DD-PBE0 on HSE06 geometries run on baddeleyite (zirconia), Zr self-interstitial, defect charge +3, electron spin 1/2, point symmetry ~C1 finished: spin population summed over all O atoms = 0.23 electrons, spin population summed over all Zr atoms = 0.77 electrons
r²SCAN on HSE06 geometries run on rutile TiO2 (P42/mnm), vacancy of O next to a vacancy of Ti, charge -1, spin 1/2, about C1 symmetry (remark: this charge is never the stable one) finished: spin population summed over all O atoms = 1.08 electrons, spin population summed over all Ti atoms = -0.08 electrons